According to PBEsol, the (11-20) facet of wurtzite indium antimonide (d_slab = 4.6 Å) has an average nearest-neighbor distance of 2.776 Å, a z_max − z_min of the slab's atomic positions of 2.921 Å and a minimum nearest-neighbour distance of 2.776 Å.
According to PBE+D3(BJ), an isolated sheet of monoclinic Sn₂TiS₆ (C2/m) (1-layer slab) has an electron affinity (EA) of 5.8 eV.
At the PBEsol level, monoclinic MoW₂Si₄Ge₂ (C2) shows a crystallographic density Dx of 9.631 g/cm3, an average nearest-neighbor distance of 2.568 Å, a unit-cell edge length a of 4.637 Å, a cell length b of 8.064 Å, a unit-cell edge length c of 6.651 Å and an angle β between the conventional lattice vectors a and c of 90.22 degrees.
At the PBEsol level, the (110) facet of zinc-blende indium bismuthide (d_slab = 7.3 Å) shows an electron affinity (EA) of 4.2 eV.
At the PBE level, a Sb dopant on a Ti site in ilmenite-type zinc metatitanate (on 1 of 8 sublattice sites) shows a net spin magnetisation per cell of 0.999 Bohr magnetons and a maximum site-projected spin moment of 0.188 Bohr magnetons.
At the LDA level, the (010) surface of Mo2C (Pbcn) (9.0 Å film) shows an average DOS within approximately ±0.2 eV of the Fermi level of 0.707 states/eV per atom.
At the r2SCAN level, purple gold (AuAl₂) shows an average DOS within approximately ±0.2 eV of the Fermi level of 0.294 states/eV per atom and a mean magnitude of the group velocity on the Fermi surface of 11.29 10⁵ m/s.
According to optB88-vdW, a (0001) film of Fe3Sn (about 8 Å thick) has a magnetization M of 1.7 μB per atom.